{"compound": "freestanding ZrO2 membrane with (110) faces and 8 cation layers, derived from the polar oIII polymorph (Pca2_1)", "system": "P ∥ c, 1 × (O → 2 Cl) per face, 37 Å² cell", "method": "r²SCAN+rVV10", "remark": "not checked against measurements", "⟨d(Cl–cation)⟩ for surface Cl bound to 1 cation [angstrom]": 2.38, "average Bader charge q(Cl) at surface sites with 1 nearest-neighbour cation [e]": -0.64, "avg. bond length of surface Cl (CN = 2) [angstrom]": 2.71, "average Bader charge of surface Cl_2c [e]": -0.70, "avg. bond length of surface O (CN = 3) [angstrom]": 2.10, "average Bader charge of surface O_3c [e]": -1.30}
{"compound": "a free-standing (001) film of 6 cation layers cut from tetragonal (P42/nmc) Hf0.5Zr0.5O2", "system": "indexed on a 3.6 × 3.6 × 5.2 Å cell, Hf and Zr in alternate planes, with 1 HCl taken up on each face per 26 Å² cell", "method": "r²SCAN+rVV10", "remark": "not checked against measurements; the film left that phase as it relaxed, and what it became depends on the search", "⟨d(Cl–cation)⟩ for surface Cl bound to 1 cation [angstrom]": 2.45, "average Bader charge q(Cl) at surface sites with 1 nearest-neighbour cation [e]": -0.68, "avg. bond length of surface O (CN = 2) [angstrom]": 1.97, "average Bader charge of surface O_2c [e]": -1.25, "avg. bond length of surface O (CN = 3) [angstrom]": 2.05, "average Bader charge of surface O_3c [e]": -1.29}